DFT results

Within HSE06//r²SCAN+rVV10, the removal of one surface atom as SiF(g) on H-terminated Si(100)-(2×1), one H per dimer atom, after substituting F for 0.8 H per nm² (1.18 nm^2 surface supercell) (remark: not checked against measurements; an upper bound) is found to have a removal energy at the easiest site found, with any ligands taken from the surface of 6.17 eV.